Calculated properties

Task: estimate the HSE06 result for neutral H at an interstitial site in Ti<sub>2</sub>Ta<sub>2</sub>CoAl<sub>7</sub> [Imm2] (24-atom cell).
Answer: electronic density of states near the Fermi level (within about 0.4 eV) 0.348 states/eV per atom, near-E<sub>F</sub> spin polarization -2.16 %, total spin moment per cell 3.617 Bohr magnetons and max. atomic spin moment m<sub>s</sub> 1.938 Bohr magnetons

Q: What does r2SCAN give for a Pb substitutional on Ta in TaNbRu<sub>4</sub>Co<sub>2</sub> [Pmm2] (1 in 4)?
A: The electronic density of states near the Fermi level (within about 0.4 eV) is 1.086 states/eV per atom.

Task: estimate the OFR2 result for a Ni substitutional on Rh (4-fold site) in Mg<sub>2</sub>Rh<sub>5</sub>AlB<sub>2</sub> [P4/mbm] (5% Ni).
Answer: electronic density of states near the Fermi level (within about 0.4 eV) 0.279 states/eV per atom

Task: estimate the HSE06 result for Cd substituting for Al (site 1 of 3) in Sr2MgIn3Al4 [P-4m2] (1 in 16).
Answer: electronic density of states near the Fermi level (within about 0.4 eV) 0.226 states/eV per atom

Task: estimate the r2SCAN+SOC result for a K substitutional on Cs in Cs<sub>2</sub>NbClI<sub>5</sub> [I4mm] (25% K).
Answer: electronic density of states near the Fermi level (within about 0.4 eV) 0.733 states/eV per atom

Q: What does SOGGA give for LuLi<sub>5</sub> [C2/m]?
A: The electronic density of states near the Fermi level (within about 0.4 eV) is 0.648 states/eV per atom.

Q: What does TM give for Ca<sub>8</sub>PdAu<sub>5</sub> [I-4]?
A: The electronic density of states near the Fermi level (within about 0.4 eV) is 0.530 states/eV per atom.

Q: What does SOGGA give for a Sc substitutional on Y in Y<sub>3</sub>Ni<sub>2</sub>AuIn<sub>3</sub> [P31m] (1 in 9)?
A: The electronic density of states near the Fermi level (within about 0.4 eV) is 0.621 states/eV per atom.

Q: What does rev-vdW-DF2 give for a B substitutional on Pt in sudovikovite (PtSe<sub>2</sub>) (1 in 9)?
A: The electronic density of states near the Fermi level (within about 0.4 eV) is 0.256 states/eV per atom.

Task: estimate the r2SCAN result for Sc<sub>10</sub>Sb<sub>3</sub>As<sub>3</sub> [P-62m].
Answer: electronic density of states near the Fermi level (within about 0.4 eV) 0.745 states/eV per atom

Task: estimate the r2SCAN+SOC result for a P substitutional on Te in Sc<sub>4</sub>CuTe [P2<sub>1</sub>/m] (25% P).
Answer: electronic density of states near the Fermi level (within about 0.4 eV) 0.956 states/eV per atom

Q: What does SG4 give for Ge substituting for Al (site 1 of 3) in WAl5 [P6322] (1 in 40)?
A: The electronic density of states near the Fermi level (within about 0.4 eV) is 0.203 states/eV per atom.

Task: estimate the r2SCAN result for Li<sub>4</sub>Ba<sub>3</sub>Bi<sub>4</sub> [C2/m].
Answer: electronic density of states near the Fermi level (within about 0.4 eV) 0.162 states/eV per atom

Task: estimate the r2SCAN+rVV10 result for a Zn substitutional on Cu in LaCuO<sub>3</sub> [Imma] (1 in 8).
Answer: electronic density of states near the Fermi level (within about 0.4 eV) 0.232 states/eV per atom

Q: What does PBEsol give for Mn4Al3Zn [I4/mmm]?
A: The electronic density of states near the Fermi level (within about 0.4 eV) is 0.620 states/eV per atom, the near-E<sub>F</sub> spin polarization is -33.72 %, the VRH shear modulus G is 83.80 GPa, the VRH Young's modulus is 209.8 GPa, the maximum phonon frequency at Γ (simulation cell) is 387.8 1/cm and the max. atomic spin moment m<sub>s</sub> is 2.432 Bohr magnetons.

Task: estimate the r2SCAN+SOC result for a neutral Ge vacancy defect (5-fold site) in SrMg<sub>4</sub>Ge<sub>3</sub> [P4/mmm] (32-atom cell) (remark: doubtful: the average over energy may be far from the value at the Fermi level itself, and can even change the other way).
Answer: electronic density of states near the Fermi level (within about 0.4 eV) 0.152 states/eV per atom

Q: What does r2SCAN+SOC give for the neutral Pt self-interstitial in Ba<sub>2</sub>Pt<sub>6</sub>GaGe [R-3m] (30-atom cell)?
A: The electronic density of states near the Fermi level (within about 0.4 eV) is 0.394 states/eV per atom.

Task: estimate the PBEsol result for Mg<sub>2</sub>Rh<sub>5</sub>B<sub>2</sub>Ge [P4/mbm].
Answer: electronic density of states near the Fermi level (within about 0.4 eV) 0.226 states/eV per atom

Task: estimate the PBEsol result for a Si substitutional on Sb in Sc<sub>2</sub>Ti<sub>2</sub>BiSb [I4mm] (1 in 5).
Answer: electronic density of states near the Fermi level (within about 0.4 eV) 1.115 states/eV per atom

Q: What does BEEF-vdW give for a neutral K vacancy (9-fold site) in trigonal Bi₂K₂RbCs₃ [P3m1, no. 156] (32-atom cell)?
A: The electronic density of states near the Fermi level (within about 0.4 eV) is 1.081 states/eV per atom.

Q: What does PBEsol give for Ca<sub>3</sub>Ga<sub>3</sub>Si [P-1]?
A: The electronic density of states near the Fermi level (within about 0.4 eV) is 0.521 states/eV per atom.

Task: estimate the mBEEF result for a Pt substitutional on Ta in C15 TaCo<sub>2</sub> [Fd-3m] (1 in 8).
Answer: electronic density of states near the Fermi level (within about 0.4 eV) 0.999 states/eV per atom, near-E<sub>F</sub> spin polarization -4.39 %, total spin moment per cell 21.14 Bohr magnetons and max. atomic spin moment m<sub>s</sub> 1.465 Bohr magnetons

Q: What does r2SCAN+SOC give for neutral N at an interstitial site in Ir<sub>3</sub>RhIn<sub>4</sub> [I4/mmm] (32-atom cell)?
A: The electronic density of states near the Fermi level (within about 0.4 eV) is 0.476 states/eV per atom.

Q: What does LDA give for a Sb substitutional on Mg in güggenite (MgCu<sub>2</sub>O<sub>3</sub>) (1 in 8)?
A: The electronic density of states near the Fermi level (within about 0.4 eV) is 0.425 states/eV per atom.

Q: What does r2SCAN give for a neutral C vacancy (site 3 of 3) in Si6C5Ge [P-4m2] (48-atom cell) (remark: doubtful: the cell's symmetry or starting geometry may have kept it from a lower structure)?
A: The electronic density of states near the Fermi level (within about 0.4 eV) is 0.150 states/eV per atom.

Task: estimate the r2SCAN+rVV10 result for In substituting for Si in Sc3SiC [Pm-3m] (1 in 7).
Answer: electronic density of states near the Fermi level (within about 0.4 eV) 0.402 states/eV per atom

Task: estimate the HSE06 result for La substituting for Sc (14-fold site) in Sc3CAs [Cmcm] (5.56% La).
Answer: electronic density of states near the Fermi level (within about 0.4 eV) 0.528 states/eV per atom

Q: What does r2SCAN give for Mn<sub>2</sub>Ag<sub>2</sub>AlS<sub>6</sub> [C2/m]?
A: The electronic density of states near the Fermi level (within about 0.4 eV) is 0.367 states/eV per atom, the near-E<sub>F</sub> spin polarization is 39.44 % and the max. atomic spin moment m<sub>s</sub> is 3.367 Bohr magnetons.

Q: What does PBEsol give for Sc<sub>6</sub>ZrS<sub>8</sub> [Fm-3m]?
A: The electronic density of states near the Fermi level (within about 0.4 eV) is 0.470 states/eV per atom.

Q: What does r2SCAN+SOC give for an Au substitutional on Pt (next to 2 Ga, 8 Pt and 2 Ti) in TiPt<sub>6</sub>Ga [P4/mmm] (1 in 24)?
A: The electronic density of states near the Fermi level (within about 0.4 eV) is 0.435 states/eV per atom.

Task: estimate the PBEsol result for NiAuSn<sub>6</sub> [C2/m] (remark: doubtful).
Answer: electronic density of states near the Fermi level (within about 0.4 eV) 0.462 states/eV per atom

Task: estimate the r2SCAN+D3(BJ)+SOC result for a Br substitutional on N (3-fold site) in hexagonal W<sub>2</sub>N<sub>3</sub> (1 in 24).
Answer: electronic density of states near the Fermi level (within about 0.4 eV) 0.306 states/eV per atom